Calculated properties

crystal, system, theory, remark, electric quadrupole coupling constant C_Q of the O-17 nucleus [MHz], EFG asymmetry parameter η
amorphous In-Ga-Zn oxide (In:Ga:Zn = 3:1:2), "O atom (bonded to 4 In; 2.96 Å from the defect) at interstitial H (charge -1; as H on metal; nearest metals Ga at 1.8 Å, In at 1.8 Å, Zn at 2.9 Å, In at 3.0 Å and In at 3.3 Å)", DFT (r2SCAN), such values missed their lab check; a learned potential made the glass; usually not the lowest form at this charge, 1.29, 0.77
amorphous InGaZnO4 (cooled at 3 K/ps), "O atom (bonded to 1 In, 2 Ga and 1 Zn; 2.86 Å from the defect) at an O vacancy holding one H (charge +1; as H on metal; the missing O was bonded to 3 In; nearest metals In at 2.1 Å, In at 2.1 Å, In at 2.2 Å, Zn at 2.9 Å and Ga at 3.4 Å)", DFT (r2SCAN), "such values missed their lab check; a learned potential made the glass; the sign means little, as η is near 1", 3.10, 0.94
amorphous In-Ga-Zn oxide (In:Ga:Zn = 1:3:2), "O atom (bonded to 2 Ga and 1 Zn; 3.09 Å from the defect) at an O vacancy (charge +2; the missing O was bonded to 1 In and 3 Ga; nearest metals Ga at 2.2 Å, In at 2.3 Å, Ga at 2.5 Å, Ga at 2.6 Å and Ga at 3.0 Å)", DFT (r2SCAN), such values missed their lab check; a learned potential made the glass, 5.62, 0.63
amorphous indium-zinc oxide (1:3 In:Zn), "O atom (neighbours Zn at 1.89 Å (which has 4 O), Zn at 1.98 Å (5 O), In at 2.13 Å (6 O), In at 2.22 Å (4 O); 3.19 Å from the defect) at an O vacancy (charge 0; the missing O was bonded to 2 In and 2 Zn; nearest metals Zn at 1.5 Å, In at 1.9 Å, In at 2.4 Å, Zn at 2.6 Å and Zn at 3.0 Å)", DFT (r2SCAN), "such values missed their lab check; a learned potential made the glass; it may ionize in a larger cell; includes a lasting rearrangement of the glass; the sign means little, as η is near 1", 2.48, 0.82